Relaxed structures from a DFT study of interstitial O near the interface of amorphous Al2O3 on amorphous InGa3Zn2O8

They can include metastable forms and reference structures, such as a clean host or a free molecule. Learned potentials proposed many of the starting structures, and made any amorphous part.

A periodic cell (Al52Ga30In10O159Zn20, charge -2), relaxed in r2SCAN:
271
Lattice="11 0 0 0 11 0 0 0 25.3497" pbc="T T T"
Ga 8.398 3.884 0.239
O 7.883 9.344 0.254
O 0.306 9.898 0.301
In 2.546 3.883 0.417
Zn 7.562 0.296 0.697
Zn 3.648 0.663 0.68
O 5.678 7.176 0.805
Ga 9.608 9.078 0.94
Ga 5.571 5.214 0.962
Ga 3.436 7.32 1.018
O 5.812 3.166 1.212
O 8.971 5.449 1.175
O 3.71 5.454 1.154
O 1.529 7.722 1.217
In 0.001 6.181 1.263
O 9.014 2.808 1.625
O 3.017 2.28 1.673
Zn 10.957 2.862 1.693
O 3.311 10.098 1.732
O 0.381 0.98 1.772
Zn 1.458 9.717 1.917
O 9.001 10.546 2.143
O 6.283 0.326 2.175
O 0.797 4.459 2.335
O 9.88 7.786 2.341
Ga 6.053 2.071 2.626
O 6.018 5.467 2.811
Zn 8.326 6.378 2.792
O 3.935 7.804 2.778
Ga 10.299 0.375 3.17
O 7.284 7.966 3.157
Zn 8.72 3.64 3.298
Ga 5.634 7.258 3.29
Ga 2.831 2.001 3.452
Ga 3.859 9.847 3.455
In 7.303 9.991 3.468
O 0.391 9.827 3.612
O 7.298 2.42 3.937
O 4.659 2.509 3.869
Zn 4.781 4.547 3.917
O 0.966 6.714 3.881
Ga 10.725 8.067 3.974
O 2.866 0.333 4.123
Ga 1.275 4.804 4.085
O 10.011 1.849 4.297
O 8.719 5.206 4.325
Zn 2.815 7.126 4.343
O 5.432 9.761 4.388
O 1.765 2.937 4.572
O 3.113 5.196 4.669
O 8.671 10.66 4.929
O 2.968 8.912 5.032
O 5.146 7.204 5.131
Ga 8.302 1.493 5.227
Zn 1.621 10.348 5.151
Ga 5.468 2.412 5.586
O 5.89 4.222 5.631
O 10.017 7.974 5.632
O 0.515 4.685 5.819
Zn 10.671 2.911 5.894
Ga 4.651 8.845 5.971
O 6.639 1.105 6.106
In 7.786 4.966 6.232
Zn 4.776 5.856 6.392
O 8.736 2.835 6.511
In 2.421 3.829 6.538
Zn 10.739 6.311 6.616
O 4.024 2.408 6.743
In 9.1 9.541 6.701
O 0.541 10.276 6.681
O 4.528 10.448 6.975
O 7.051 9.136 7.169
O 0.931 2.451 7.443
O 1.364 7.041 7.422
Ga 6.303 10.795 7.427
O 9.192 5.679 7.486
O 6.287 6.005 7.627
O 3.621 5.073 7.716
Zn 1.431 0.563 7.813
O 4.204 8.043 7.764
Ga 0.855 8.72 7.76
O 8.805 0.221 8.081
O 10.116 8.802 8.437
Ga 4.411 1.913 8.471
In 8.018 2.219 8.505
Ga 3.836 9.786 8.646
O 6.102 1.186 8.691
Zn 2.868 6.681 8.723
In 6.152 7.806 8.78
O 3.124 0.719 8.888
Ga 5.403 4.816 8.921
O 2.008 9.528 8.894
O 7.093 4.007 9.062
Ga 0.358 2.76 9.226
Zn 8.733 5.184 9.293
O 9.633 3.242 9.52
O 5.495 9.727 9.569
O 0.238 0.871 9.663
O 4.451 3.299 9.664
O 1.597 3.977 9.807
Ga 9.561 10.966 9.802
O 4.764 6.287 9.899
O 7.81 7.281 9.888
Ga 9.526 7.92 9.931
O 10.122 6.252 10.31
Zn 1.92 0.06 10.397
O 8.182 1.045 10.532
Zn 6.27 0.251 10.582
O 2.064 6.951 10.614
Ga 3.031 3.332 10.843
O 9.8 9.502 10.967
In 0.736 5.415 11.251
O 2.974 9.787 11.339
O 2.364 1.737 11.492
In 9.142 2.69 11.647
Ga 4.356 6.384 11.722
Zn 7.777 6.411 11.736
O 5.182 1.13 11.915
Ga 2.115 8.301 11.923
O 3.436 4.691 12.031
O 10.993 3.58 12.061
O 8.235 4.601 12.074
O 5.998 7.045 12.203
Zn 3.694 0.091 12.604
O 10.237 1.1 12.759
Ga 1.038 1.504 12.814
O 8.386 7.972 12.879
Ga 9.794 9.158 12.86
O 3.394 7.431 12.952
O 0.551 8.354 13.02
Ga 6.063 2.069 13.197
O 0.535 5.699 13.344
O 7.909 2.24 13.373
O 1.94 0.023 13.528
O 5.929 3.863 13.47
Ga 6.606 8.295 13.499
O 6.321 10.113 13.547
Zn 4.06 4.22 13.788
Al 7.791 4.197 13.754
Al 0.117 4.077 13.88
O 1.335 2.778 14.031
Al 0.601 7.108 14.364
O 9.662 10.123 14.413
Ga 9.361 1.046 14.498
O 9.472 3.928 14.557
O 7.477 5.675 14.741
Al 3.72 7.495 14.773
O 5.285 1.495 14.851
O 5.583 7.617 14.868
Al 6.293 0.023 15.029
O 4.153 5.697 15.071
O 3.373 9.302 15.081
Al 1.998 10.455 15.198
O 2.052 6.841 15.27
O 10.256 7.366 15.434
O 3.254 3.45 15.514
O 7.813 0.734 15.56
Al 5.869 5.967 15.666
Al 1.516 2.523 15.816
O 0.808 4.307 15.821
Al 8.646 6.538 15.842
O 10.533 1.881 15.863
Al 2.505 5.166 15.86
O 8.153 8.249 15.883
O 2.325 0.955 16.049
Al 9.844 9.187 15.977
Al 4.783 2.744 16.119
O 0.653 9.689 16.119
Al 9.825 3.53 16.386
O 5.87 4.119 16.403
O 5.81 9.981 16.369
Al 4.214 9.293 16.681
O 9.09 5.142 16.909
O 8.2 2.816 17.035
O 4.144 7.593 16.989
Al 7.288 9.224 16.993
O 6.89 6.266 17.147
Al 7.383 4.38 17.341
O 8.746 10.205 17.253
Al 8.19 1.036 17.388
O 4.45 1.918 17.607
O 2.653 5.285 17.609
O 3.043 10.159 17.612
O 1.68 2.595 17.764
Al 1.259 9.585 17.85
Al 2.806 0.997 17.893
Al 3.027 6.941 18.147
O 10.496 3.522 18.199
O 1.601 7.907 18.271
O 6.682 0.564 18.355
Al 1.299 4.343 18.379
O 6.895 8.605 18.54
O 10.562 9.116 18.473
O 1.099 0.258 18.597
Al 0.078 1.856 18.581
O 9.514 1.022 18.674
O 0.259 5.745 18.704
Al 7.336 6.873 18.805
Al 9.571 5.076 18.932
O 9.097 6.892 18.998
Al 10.919 7.457 19.029
O 7.643 4.743 19.09
Al 5.299 1.555 19.159
Al 9.538 10.324 19.28
Al 6.494 10.127 19.545
O 3.581 0.94 19.65
O 4.849 9.384 19.745
O 3.64 6.779 19.786
O 6.055 2.951 20.113
O 2.055 4.245 20.096
O 6.133 6.48 20.075
O 0.657 1.93 20.284
O 8.1 10.071 20.29
Al 1.062 0.164 20.488
Al 6.33 4.738 20.475
O 2.193 9.747 20.618
O 5.889 0.52 20.677
O 9.887 4.724 20.693
Al 5.046 7.835 20.654
Al 3.849 10.488 20.682
Al 3.092 5.504 20.839
O 0.292 7.493 20.768
O 10.496 10.428 20.823
Al 1.481 3.045 21.275
O 4.525 4.643 21.435
Al 6.697 1.908 21.45
Al 0.172 5.813 21.544
Al 1.841 8.143 21.567
O 6.368 8.591 21.69
O 3.706 8.168 21.91
Al 7.769 9.544 21.933
O 8.369 2.347 21.999
O 7.313 4.883 22.04
O 1.938 6.232 21.951
Al 8.995 4.204 22.153
O 1.148 0.41 22.303
O 2.844 2.45 22.289
O 0.547 3.972 22.412
O 4.042 10.916 22.494
Al 10.749 10.19 22.59
Al 4.277 3.413 22.675
O 9.935 6.003 22.824
O 9.248 9.031 22.766
O 7.263 0.037 22.942
O 5.767 2.476 22.86
Al 2.619 0.821 23.065
O 0.951 8.844 23.073
Al 8.546 1.327 23.47
Al 6.694 5.756 23.456
O 5.128 6.398 23.536
Al 4.317 7.908 23.508
Al 5.517 10.775 23.519
Al 9.376 7.449 23.574
O 10.066 0.483 23.907
O 9.356 3.764 23.962
Al 0.116 3.989 24.08
O 7.702 7.092 24.067
O 5.469 9.134 24.203
O 4.154 3.494 24.441
O 2.192 0.559 24.723
O 2.984 8.006 24.665
Al 5.804 2.588 24.772
O 6.732 4.566 24.843
Al 1.157 8.395 24.805
O 5.211 0.857 24.892
O 7.622 1.912 24.886
O 1.006 5.175 25.019
O 10.377 7.694 25.022
O 0.599 2.61 25.097
Al 6.677 8.166 25.084
Al 0.473 0.756 25.234

A periodic cell (Al52Ga30In10O159Zn20), relaxed in r2SCAN:
271
Lattice="11 0 0 0 11 0 0 0 25.3497" pbc="T T T"
Ga 8.362 3.89 0.233
O 7.863 9.366 0.243
O 0.283 9.9 0.288
In 2.508 3.899 0.44
Zn 7.575 0.324 0.719
Zn 3.614 0.679 0.701
O 5.62 7.187 0.773
Ga 9.586 9.082 0.934
Ga 5.538 5.22 0.959
Ga 3.43 7.332 1.008
O 5.791 3.18 1.213
O 8.95 5.445 1.168
O 3.682 5.462 1.169
O 1.51 7.721 1.206
In 10.979 6.182 1.26
O 8.973 2.803 1.615
O 2.992 2.293 1.684
Zn 10.917 2.862 1.703
O 3.297 10.096 1.73
O 0.365 0.983 1.772
Zn 1.446 9.705 1.901
O 8.988 10.548 2.142
O 6.274 0.336 2.179
O 0.785 4.453 2.326
O 9.864 7.788 2.335
Ga 6.037 2.079 2.62
O 6.013 5.485 2.798
Zn 8.303 6.394 2.772
O 3.922 7.814 2.78
O 7.261 7.984 3.12
Ga 10.293 0.368 3.165
Zn 8.679 3.669 3.272
Ga 5.62 7.268 3.295
Ga 3.853 9.85 3.45
Ga 2.82 2.002 3.461
In 7.29 10 3.47
O 0.384 9.824 3.602
O 7.278 2.435 3.944
O 4.648 2.523 3.865
Zn 4.774 4.558 3.897
O 0.959 6.71 3.867
Ga 10.72 8.063 3.96
O 2.866 0.334 4.13
Ga 1.268 4.806 4.074
O 10.014 1.848 4.281
O 8.727 5.227 4.305
Zn 2.805 7.125 4.327
O 5.421 9.771 4.397
O 1.749 2.937 4.579
O 3.11 5.195 4.67
O 8.666 10.669 4.928
O 2.954 8.904 5.039
O 5.153 7.21 5.135
Zn 1.608 10.338 5.128
Ga 8.32 1.513 5.209
Ga 5.496 2.435 5.559
O 5.908 4.245 5.614
O 10.056 7.992 5.638
Zn 10.711 2.908 5.85
O 0.528 4.697 5.821
Ga 4.631 8.842 5.961
O 6.666 1.139 6.122
In 7.815 4.982 6.207
Zn 4.81 5.848 6.386
O 8.766 2.859 6.494
In 2.451 3.853 6.516
Zn 10.764 6.322 6.599
O 4.048 2.416 6.724
In 9.132 9.56 6.69
O 0.574 10.284 6.697
O 4.546 10.436 6.986
O 7.097 9.149 7.202
O 0.964 2.459 7.427
Ga 6.322 10.798 7.386
O 9.2 5.733 7.477
O 1.368 7.031 7.474
O 6.322 6 7.625
Zn 1.502 0.591 7.75
O 3.659 5.071 7.727
O 4.228 8.034 7.764
Ga 0.878 8.726 7.763
O 8.85 0.243 8.076
Ga 4.437 1.901 8.437
O 10.133 8.816 8.439
In 8.034 2.215 8.464
O 6.122 1.156 8.695
Zn 2.919 6.69 8.695
Ga 3.866 9.768 8.658
In 6.185 7.806 8.757
O 3.14 0.715 8.873
Ga 5.45 4.815 8.915
O 2.043 9.484 8.922
O 7.134 3.994 9.071
Ga 0.384 2.747 9.192
Zn 8.785 5.147 9.246
O 9.662 3.232 9.504
O 4.506 3.279 9.647
O 5.494 9.687 9.619
O 0.258 0.874 9.681
O 1.622 3.962 9.81
Ga 9.585 10.957 9.788
O 4.848 6.284 9.922
O 7.804 7.257 9.931
Ga 9.52 7.886 9.885
Zn 1.911 0.026 10.347
O 10.141 6.237 10.325
O 8.203 1.031 10.548
Zn 6.294 0.237 10.55
O 2.234 6.904 10.689
Ga 3.087 3.338 10.802
O 9.77 9.467 10.943
In 0.788 5.412 11.213
O 2.995 9.811 11.332
O 2.464 1.737 11.481
In 9.165 2.66 11.606
Zn 7.753 6.307 11.693
Ga 4.311 6.387 11.706
Ga 2.183 8.322 11.936
O 5.3 1.038 12.021
O 3.489 4.661 12.036
O 10.998 3.588 12.052
O 8.175 4.477 12.098
O 5.99 6.875 12.36
Zn 3.673 0.159 12.539
O 10.317 1.097 12.672
Ga 1.094 1.563 12.745
Ga 9.798 9.078 12.784
O 8.428 7.835 12.908
O 3.461 7.487 13.015
O 0.593 8.356 12.982
Ga 6.171 1.896 13.347
O 0.643 5.69 13.319
O 1.946 0.065 13.503
Ga 6.66 8.181 13.508
O 8.024 2.113 13.563
O 5.974 3.691 13.636
O 6.396 9.975 13.699
Al 0.145 4.091 13.836
Zn 4.085 4.145 13.764
Al 7.812 4.118 13.791
O 1.36 2.799 14.019
Al 0.673 7.115 14.306
O 9.615 10.094 14.296
Ga 9.502 1.017 14.394
O 9.51 4.03 14.558
O 7.465 5.618 14.753
Al 3.72 7.506 14.84
O 5.463 1.363 15.046
O 4.166 5.69 15.033
O 5.702 7.596 15.076
O 3.318 9.311 15.122
Al 1.947 10.482 15.152
Al 6.266 10.782 15.21
O 2.064 6.832 15.302
O 10.275 7.378 15.302
O 3.285 3.426 15.519
Al 5.858 5.765 15.618
O 7.938 0.441 15.709
Al 8.759 6.5 15.689
O 10.516 1.897 15.788
Al 1.498 2.517 15.803
O 0.807 4.292 15.846
Al 2.511 5.143 15.857
Al 9.77 9.161 15.875
O 8.169 8.178 15.995
O 0.572 9.725 16.044
O 2.294 0.955 16.053
Al 4.787 2.681 16.159
Al 9.841 3.558 16.356
O 5.862 4.08 16.446
O 5.693 9.805 16.511
Al 6.539 8.191 16.727
O 8.712 10.599 16.681
Al 4.022 9.362 16.768
O 9.005 5.169 16.888
O 8.171 2.807 16.967
O 4.081 7.651 17.029
O 6.675 6.349 17.172
Al 7.371 4.368 17.355
Al 8.119 1.153 17.572
O 2.622 5.308 17.603
O 4.376 1.916 17.651
O 2.875 10.2 17.676
O 1.611 2.59 17.777
Al 1.092 9.647 17.788
Al 2.723 1.028 17.934
O 10.405 3.498 18.186
Al 2.895 6.985 18.151
O 1.443 7.972 18.214
O 6.619 0.608 18.327
O 10.276 9.166 18.282
Al 1.264 4.358 18.367
O 6.886 8.53 18.443
O 0.953 0.257 18.625
Al 0.009 1.859 18.638
O 0.194 5.752 18.619
O 9.434 0.961 18.742
Al 7.305 6.83 18.902
Al 9.537 5.07 18.962
Al 10.806 7.47 18.982
O 7.587 4.764 19.071
O 9.051 6.864 19.064
Al 5.216 1.555 19.209
Al 6.462 10.058 19.371
Al 9.541 10.312 19.451
O 3.478 0.949 19.68
O 4.807 9.363 19.669
O 3.527 6.814 19.773
O 6.032 2.919 20.131
O 1.981 4.264 20.083
O 6.035 6.441 20.084
O 0.6 1.933 20.318
O 8.022 10.044 20.253
Al 1.074 0.173 20.534
Al 6.224 4.706 20.526
O 5.799 0.471 20.626
Al 4.985 7.835 20.643
O 2.184 9.757 20.622
O 9.861 4.704 20.688
O 0.253 7.511 20.703
Al 3.866 10.488 20.691
Al 3.026 5.521 20.835
O 10.516 10.38 20.871
Al 1.431 3.068 21.291
O 4.453 4.625 21.407
Al 6.645 1.827 21.485
Al 0.119 5.839 21.552
Al 1.803 8.161 21.554
O 6.319 8.554 21.66
O 1.878 6.263 21.942
O 3.672 8.186 21.898
Al 7.68 9.548 21.922
O 8.326 2.345 21.983
O 7.261 4.886 22.036
Al 8.944 4.212 22.154
O 1.115 0.412 22.334
O 2.793 2.463 22.291
O 0.512 4.011 22.418
O 4.011 10.93 22.502
Al 4.226 3.423 22.689
Al 10.714 10.191 22.655
O 9.852 6.035 22.785
O 9.175 9.057 22.758
O 7.186 0.09 22.871
O 5.71 2.476 22.856
Al 2.592 0.836 23.083
O 0.901 8.83 23.064
Al 8.519 1.355 23.47
Al 6.65 5.769 23.457
O 5.071 6.379 23.487
Al 4.292 7.908 23.496
Al 5.465 10.796 23.549
Al 9.318 7.472 23.574
O 10.022 0.485 23.913
O 9.321 3.765 23.948
Al 0.084 3.984 24.088
O 7.65 7.107 24.071
O 5.452 9.139 24.18
O 4.113 3.505 24.45
O 2.168 0.569 24.736
O 2.96 8.014 24.652
Al 5.763 2.6 24.778
O 6.697 4.575 24.836
Al 1.133 8.384 24.8
O 5.171 0.873 24.91
O 7.583 1.918 24.877
O 0.97 5.181 25.012
O 10.34 7.7 25.01
O 0.561 2.61 25.1
Al 6.648 8.191 25.097
Al 0.453 0.762 25.25

A periodic cell (Al52Ga30In10O159Zn20), relaxed in r2SCAN:
271
Lattice="11 0 0 0 11 0 0 0 25.3497" pbc="T T T"
Ga 8.367 3.898 0.24
O 7.869 9.377 0.244
O 0.294 9.916 0.303
In 2.52 3.901 0.44
Zn 7.563 0.329 0.712
Zn 3.636 0.674 0.699
O 5.622 7.193 0.766
Ga 9.592 9.096 0.935
Ga 5.547 5.23 0.965
Ga 3.439 7.337 1.012
O 5.804 3.189 1.217
O 3.689 5.466 1.171
O 8.955 5.455 1.171
O 1.518 7.731 1.214
In 10.985 6.195 1.26
O 8.977 2.815 1.627
O 3.009 2.292 1.68
Zn 10.918 2.877 1.711
O 3.304 10.101 1.736
O 0.376 1.001 1.786
Zn 1.455 9.705 1.915
O 8.988 10.559 2.143
O 6.268 0.343 2.178
O 0.788 4.466 2.33
O 9.861 7.796 2.33
Ga 6.032 2.085 2.623
O 6.009 5.492 2.808
Zn 8.305 6.398 2.776
O 3.924 7.815 2.788
O 7.259 7.987 3.124
Ga 10.292 0.378 3.164
Zn 8.673 3.67 3.286
Ga 5.618 7.273 3.315
Ga 2.814 2.004 3.454
Ga 3.855 9.856 3.457
In 7.285 10.004 3.462
O 0.377 9.829 3.603
O 4.641 2.529 3.866
Zn 4.76 4.562 3.895
O 0.947 6.717 3.877
O 7.267 2.437 3.954
Ga 10.709 8.071 3.957
O 2.864 0.34 4.132
Ga 1.261 4.811 4.08
O 10 1.849 4.287
O 8.713 5.231 4.317
Zn 2.792 7.134 4.333
O 5.421 9.776 4.405
O 1.746 2.941 4.574
O 3.102 5.204 4.68
O 8.644 10.672 4.931
O 2.95 8.913 5.041
Zn 1.603 10.346 5.126
Ga 8.304 1.512 5.218
O 5.149 7.217 5.151
Ga 5.482 2.44 5.562
O 5.889 4.25 5.618
O 10.01 7.983 5.619
O 0.51 4.689 5.821
Zn 10.693 2.902 5.852
Ga 4.625 8.847 5.971
O 6.65 1.148 6.139
In 7.791 4.985 6.216
Zn 4.782 5.847 6.386
O 8.75 2.858 6.502
In 2.43 3.843 6.519
Zn 10.727 6.317 6.576
O 4.033 2.418 6.726
In 9.091 9.545 6.677
O 0.536 10.286 6.673
O 4.522 10.441 6.994
O 7.054 9.142 7.192
O 0.941 2.439 7.42
O 1.347 7.04 7.405
Ga 6.3 10.799 7.395
O 9.176 5.736 7.491
O 6.29 6.002 7.633
Zn 1.49 0.57 7.739
O 3.631 5.072 7.734
Ga 0.851 8.724 7.727
O 4.194 8.035 7.777
O 8.807 0.225 8.072
Ga 4.419 1.899 8.439
O 10.107 8.792 8.411
In 8.005 2.204 8.463
O 6.098 1.151 8.71
Zn 2.862 6.689 8.671
Ga 3.836 9.772 8.665
In 6.149 7.808 8.763
O 3.115 0.724 8.879
Ga 5.413 4.812 8.911
O 2.001 9.512 8.883
O 7.096 3.983 9.05
Ga 0.345 2.721 9.181
Zn 8.743 5.112 9.247
O 9.629 3.213 9.511
O 4.477 3.276 9.649
O 5.463 9.689 9.624
O 0.216 0.863 9.685
O 1.592 3.929 9.797
Ga 9.55 10.944 9.776
O 4.836 6.277 9.943
O 7.761 7.305 9.948
Ga 9.489 7.871 9.854
Zn 1.873 0.037 10.341
O 10.038 6.211 10.365
Zn 6.269 0.229 10.566
O 8.18 1.008 10.556
O 2.062 6.908 10.554
Ga 3.056 3.32 10.803
O 9.772 9.455 10.916
In 0.726 5.369 11.16
O 2.963 9.806 11.296
O 2.42 1.725 11.495
In 9.135 2.617 11.638
Ga 4.423 6.322 11.739
Zn 7.81 6.312 11.699
Ga 2.161 8.277 11.806
O 5.282 1.009 12.049
O 3.498 4.649 12.023
O 10.971 3.546 12.053
O 8.155 4.46 12.09
O 6.048 6.889 12.392
Zn 3.639 0.156 12.513
Ga 9.818 9.076 12.745
O 10.258 1.093 12.773
Ga 1.042 1.537 12.771
O 3.45 7.458 12.901
O 8.462 7.83 12.923
O 0.607 8.318 12.921
O 0.71 5.626 13.262
Ga 6.143 1.856 13.399
O 1.939 0.05 13.509
Ga 6.705 8.217 13.543
O 7.994 2.142 13.581
O 5.925 3.671 13.626
Al 0.147 4.065 13.835
Zn 4.018 4.066 13.759
Al 7.781 4.084 13.776
O 6.541 10.01 13.761
O 1.377 2.789 14.018
Al 0.718 7.055 14.203
O 9.743 10.058 14.297
Ga 9.41 0.993 14.528
O 9.508 4.087 14.565
O 7.438 5.599 14.725
Al 3.725 7.501 14.697
O 4.133 5.682 14.983
O 5.643 7.557 15.037
O 5.481 1.323 15.094
O 3.346 9.285 15.101
O 10.268 7.33 15.156
Al 2.029 10.514 15.162
O 2.081 6.872 15.262
Al 6.478 10.809 15.307
O 3.287 3.421 15.53
Al 5.828 5.704 15.568
Al 8.774 6.433 15.606
Al 10.163 9.077 15.699
O 8.06 0.436 15.831
O 10.545 1.949 15.824
Al 1.507 2.541 15.81
O 0.833 4.336 15.815
Al 2.517 5.165 15.848
O 7.923 8.071 15.918
O 2.33 0.982 16.066
O 0.737 9.711 16.12
Al 4.787 2.65 16.162
Al 9.822 3.593 16.373
O 5.85 4.054 16.413
O 5.718 9.797 16.5
Al 4.048 9.411 16.729
Al 6.237 8.066 16.825
O 8.868 8.784 16.84
O 9.007 5.224 16.887
O 8.154 2.886 16.966
O 6.598 6.263 17.194
O 4.271 7.725 17.153
Al 8.065 1.201 17.446
Al 7.336 4.434 17.363
O 2.68 5.337 17.593
O 4.387 1.944 17.687
O 2.952 10.236 17.7
O 1.627 2.639 17.769
Al 1.216 9.641 17.922
Al 2.748 1.065 17.965
O 10.388 3.512 18.184
Al 3.028 6.986 18.187
O 1.572 7.935 18.216
O 6.633 0.604 18.302
Al 1.316 4.387 18.381
O 9.46 0.838 18.491
O 6.81 8.471 18.467
O 10.527 9.188 18.532
O 1.034 0.32 18.626
Al 0.008 1.864 18.571
O 0.222 5.757 18.61
Al 7.349 6.826 18.942
Al 9.563 5.087 18.983
Al 10.88 7.47 19.025
O 7.618 4.793 19.087
O 9.095 6.881 19.112
Al 5.245 1.561 19.229
Al 6.465 10.057 19.352
Al 9.554 10.312 19.449
O 3.505 0.967 19.717
O 4.816 9.381 19.716
O 3.599 6.799 19.821
O 6.066 2.937 20.134
O 2.008 4.288 20.1
O 6.086 6.452 20.143
O 8.031 10.007 20.22
O 0.558 1.98 20.286
Al 1.054 0.225 20.536
Al 6.253 4.715 20.549
O 5.865 0.491 20.623
O 2.141 9.772 20.601
O 9.898 4.713 20.707
O 0.307 7.484 20.746
Al 5.029 7.85 20.678
Al 3.836 10.478 20.705
Al 3.062 5.524 20.88
O 10.459 10.521 20.909
Al 1.43 3.074 21.283
O 4.489 4.621 21.425
Al 6.679 1.844 21.485
Al 0.164 5.829 21.596
Al 1.818 8.174 21.583
O 6.336 8.576 21.71
O 3.678 8.244 21.908
Al 7.707 9.568 21.913
O 8.357 2.359 21.986
O 1.928 6.266 21.997
O 7.288 4.888 22.058
Al 8.97 4.223 22.167
O 1.138 0.453 22.328
O 2.802 2.481 22.285
O 0.538 4.019 22.434
O 4.026 10.951 22.499
Al 4.246 3.415 22.692
Al 10.723 10.232 22.664
O 9.878 6.035 22.812
O 9.2 9.069 22.754
O 7.221 0.103 22.877
O 5.733 2.475 22.859
Al 2.612 0.86 23.088
O 0.918 8.872 23.074
Al 8.544 1.377 23.479
Al 6.661 5.786 23.462
O 5.084 6.41 23.467
Al 4.299 7.936 23.504
Al 5.49 10.808 23.536
Al 9.331 7.485 23.575
O 10.046 0.507 23.931
O 9.339 3.76 23.961
Al 0.099 3.993 24.102
O 7.664 7.119 24.078
O 5.453 9.163 24.199
O 4.126 3.503 24.451
O 2.183 0.578 24.738
O 2.966 8.025 24.659
Al 5.779 2.608 24.781
O 6.703 4.589 24.84
Al 1.142 8.405 24.808
O 5.193 0.878 24.908
O 7.597 1.933 24.883
O 0.983 5.193 25.021
O 10.353 7.719 25.011
O 0.584 2.623 25.114
Al 6.654 8.203 25.095
Al 0.473 0.775 25.266
